DFT results

- gas-phase ligand exchange Rh(hfac)(CO)2 + SiH2Cl2 → RhCl(CO)2 + SiH2ClOC(CF3)(CHC(CF3)(O)), hfac: hexafluoroacetylacetonate: ωB97X-D3(BJ) Rh-Cl distance (new bond in the first product) 2.24 Å, Rh-Cl Mayer bond order (new bond in the first product) 0.84, Hirshfeld charge on the Rh in the first product 0.27 e, Si-O distance (new bond in the second product) 1.68 Å, Si-O Mayer bond order (new bond in the second product) 1.07, Hirshfeld charge on the Si in the second product 0.40 e